{"formula": "monoclinic zirconium dioxide", "case": "complex formed by zirconium-site niobium and an oxygen interstitial, charge 0, spin 1/2, about C1 symmetry, nucleus: Zr with 8 O at 2.07 to 2.36 Å, 2.12 Å from the atom with the most spin", "xc": "DD-PBE0 on HSE06 geometries", "remark": "this charge is never the stable one; the isotropic part is numerically unsure by about 3 MHz; the isotropic part lacks core polarization", "⁹¹Zr isotropic hyperfine coupling constant [MHz]": 15.1}
{"formula": "HZO", "sg": "Pc", "case": "complex formed by hafnium-site tungsten and an oxygen interstitial, polar orthorhombic phase, Hf and Zr in alternate (001) planes, charge -2, spin 1, about C1 symmetry, nucleus: Zr with 8 O at 2.06 to 2.87 Å, 3.51 Å from the atom with the most spin", "xc": "r²SCAN on HSE06 geometries", "remark": "hardly checked against measurements for such a metal; the isotropic part is numerically unsure by about 3 MHz; the isotropic part lacks core polarization; in a test radical the isotropic part was over 25% off the all-electron value", "⁹¹Zr isotropic hyperfine coupling constant [MHz]": -4.59}